formula	space group	functional	electron-phonon interaction constant λ
Hf2BeZnB	#38	linear response in PBEsol	0.27
PdSeS	#198	linear response in PBEsol	0.99
LiSc2Ir	#225	linear response in PBEsol	0.26
Mo4SiP	#124	linear response in PBEsol	0.61
RbAgF3	I4/mcm	linear response in PBEsol	0.44
Sc2Tc3Ru	#194	linear response in PBEsol	0.93
Sc2ON	#166	linear response in PBEsol	0.33
TiCuH	#123	linear response in PBEsol	0.37
LaRu3B2	#191	linear response in PBEsol	0.63
Sr2Ge2Bi	#65	linear response in PBEsol	0.60
TlInPb2	#166	linear response in PBEsol	0.98
MoCu2Ga4	#139	linear response in PBEsol	0.38